DFT results

Crystal, System, Functional, Remark, Oxygen-17 quadrupolar coupling C_Q [MHz]
amorphous InGaZnO₄, "O atom (bonded to 2 Ga and 1 Zn; 3.43 Å from the defect) at interstitial H (charge +1; as a hydroxyl; nearest metals Ga at 2.5 Å, Zn at 2.5 Å, Zn at 2.7 Å, Ga at 2.7 Å and Ga at 2.8 Å)", LAK on r²SCAN geometries, such values missed their lab check; a learned potential made the glass; includes a lasting rearrangement of the glass, 4.75